amorphous Si0.87Al0.13OxNy (N/(N+O) = 0.87) | r²SCAN+rVV10 (remark: a learned potential made the glass) | mean Born charge (Al): 2.79 e | mean Born charge (N): -2.42 e | mean Born charge (O): -2.07 e | mean Born charge (Si): 3.27 e
amorphous Si55K30Na15 oxide | r²SCAN+rVV10 (remark: a learned potential made the glass) | harmonic heat capacity (100 K): 0.355 J/(g K) | harmonic heat capacity (150 K): 0.497 J/(g K) | harmonic heat capacity (200 K): 0.605 J/(g K) | harmonic heat capacity (250 K): 0.691 J/(g K) | harmonic heat capacity (300 K): 0.760 J/(g K) | harmonic heat capacity (400 K): 0.864 J/(g K)
amorphous In0.75Si0.19Sn0.06O1.625 | r²SCAN+rVV10 (remark: a learned potential made the glass; this method failed its lab check; its conductivities tend to be low) | Allen-Feldman thermal conductivity (600 K): 0.803 W/(m K)
amorphous As30Ge37S33 | r²SCAN+rVV10 (remark: a learned potential made the glass) | mean Born charge (As): -0.25 e | mean Born charge (Ge): 2.11 e | mean Born charge (S): -2.12 e
Ti0.6Ca0.4 glass | r²SCAN (remark: a learned potential made the glass; the alloy has partly unmixed; this method failed its lab check) | total thermal conductivity at 300 K: 4.16 W/(m K) | electronic thermal conductivity at 300 K: 3.68 W/(m K) | vibrational thermal conductivity at 300 K: 0.48 W/(m K)
amorphous Si33Se67 | r²SCAN+rVV10 (remark: a learned potential made the glass; this method failed its lab check; its conductivities tend to be low) | Allen-Feldman thermal conductivity (100 K): 0.129 W/(m K) | Allen-Feldman thermal conductivity (150 K): 0.147 W/(m K) | Allen-Feldman thermal conductivity (200 K): 0.158 W/(m K) | Allen-Feldman thermal conductivity (250 K): 0.165 W/(m K) | Allen-Feldman thermal conductivity (400 K): 0.175 W/(m K) | Allen-Feldman thermal conductivity (500 K): 0.178 W/(m K)
amorphous Al49Si38B13 oxide | r²SCAN (remark: a learned potential made the glass) | static dielectric constant: 5.701
amorphous Sn0.5Ge0.3Zn0.2O1.8 | r²SCAN+rVV10 (remark: a learned potential made the glass) | electronic dielectric constant: 3.97 | static dielectric constant: 13.3